Crystal & Symmetry & Functional & Remark & Result \\
\hline
rhombohedral Al₂O₃(01-12) covered by monoclinic MgWO₄(010) & - & r2SCAN+rVV10 with HSE06 band edges & - & valence offset (film less substrate) -1.00 eV; conduction offset (film less substrate) -4.39 eV \\
SrZrO3/PbZrO3 on NdScO3(001) & - & a dielectric-dependent hybrid + SOC & this method failed a lab check: barrier for electrons & electron barrier from the first layer into the second -1.21 eV \\
orthorhombic P(010)/tetragonal CuInSe₂(101) stack & - & r2SCAN+rVV10 & - & work of separation 0.356 J/m²; shortest distance across 2.21 Å; interface dipole -0.483 eV \\
Fd-3m ZrMo2(110) on R-3c LaAlO3(10-14) & - & r2SCAN+rVV10 & - & shortest distance across 2.05 Å; interface dipole 0.777 eV \\
rhombohedral AlSiP & No. 160 & r2SCAN & - & calculated least direct gap 2.25 eV \\
cubic ZnSe(110) covered by cubic CeO₂(110) & - & r2SCAN+rVV10 with HSE06 band edges & - & valence offset (film less substrate) -2.14 eV; conduction offset (film less substrate) -1.01 eV \\
SiGe(100) with a Zr₅Si₃ overlayer & - & r2SCAN & - & interface energy 0.835 J/m² \\
R-3m Ca2Pt3O8(0001) on Fm-3m Rb2Te(111) & - & r2SCAN+rVV10 with HSE06 band edges & - & valence offset (film less substrate) -0.532 eV; conduction offset (film less substrate) -0.0911 eV \\